First-principles data

compound & symmetry & case & measured & functional & result \\
\hline
orthorhombic LaAsO₄ (lanthanum arsenate) & Cmc2₁ & - & - & SevenNet-l3i5 (machine-learned potential) & lowest zone-centre optic mode frequency (negative when imaginary) -147.4 cm⁻¹ \\
B2 ScAl & Pm3̄m & +3% (111) biaxial strain & - & PBE & lowest zone-centre optic mode frequency (negative when imaginary) 250.2 cm⁻¹ \\
monoclinic WMo₃O₁₂ & Pm & -1.2% (001) biaxial strain & - & rVV10 & lowest zone-centre optic mode frequency (negative when imaginary) 44.01 cm⁻¹ \\
TiO2-II & Pbcn & - & TiO2 (anatase, I41/amd): refractive index 2.554 (at 589 nm); TiO2 (rutile, P42/mnm): electronic permittivity 7.37 (weighted mean over directions) & PBEsol & lowest zone-centre optic mode frequency (negative when imaginary) 147.2 cm⁻¹; mean electronic dielectric constant ε∞ 7.510; n_avg (long-wavelength limit, mean over directions) 2.740 \\